Simulation summary

(031)-oriented Zr₆Ni₇Sn₆ surface in C222, No. 21 by r²SCAN -> surface energy 1.88 J/m^2
TiTa₅Re₁₀N₂₄ in C2, No. 5 by r²SCAN -> ΔE_f -0.54 eV/atom